First-principles data

formula; symmetry; case; functional; remark; energy of substitution [eV]
FeSi-type RuSi; P213; Nb substituting for Ru, 1 in 16; PET-OMat-S (machine-learned potential); -; 0.78
Ti4MoC5; R-3m; W substituting for Ti (site 1 of 2), 1 in 16; PBEsol; -; 1.09
tetragonal Al₂NiRh; P4/mmm; Fe atom occupying an Al lattice site (Fe_Al) (site 1 of 2), 1 in 12; HSE06; doubtful: it includes the strain energy of another functional's geometry; 0.99
tetragonal InRh₂Si; P4/mmm; Sn atom occupying an In lattice site (Sn_In), 1 in 8; r2SCAN; -; 0.72